formula; symmetry; case; functional; remark; result
cobalt monosilicide; P2₁3; P at an interstitial site; r²SCAN; "not checked against measurements; a host atom left its site as it relaxed; may not be converged with the cell's size"; "relative formation energy of P (most stable site = 0) under extreme Co-rich conditions, at which a native defect forms at no energy cost 7.16 eV; relative formation energy of P (most stable site = 0) under extreme Si-rich conditions, at which a native defect forms at no energy cost 5.48 eV; formation energy relative to the most stable P site, at the midpoint of the chemical potential range 6.32 eV"
O at an interstitial site in amorphous InGaZnO₄ formed by cooling at 3 K/ps; -; at a site where it rests at charge 0 as a peroxide ion, with O bonded to Ga at 2.04 Å, Zn at 2.13 Å, In at 2.27 Å, and O bonded to In at 2.16 Å, In at 2.20 Å; HSE06; "a learned potential made the glass; not checked against measurements, and a related check on crystals missed; one site in one model; includes a lasting rearrangement of the glass"; transition level (-2/0) above Ev 1.74 eV